First-principles data

With HSE06 hybrid DFT, we obtain for Mg2ZnO3 (Cmc21) (remark: doubtful: it includes the strain energy of another functional's geometry) a ΔH_mix relative to ZnO (P63mc) and MgO (P63mc) of -5.410 meV/atom.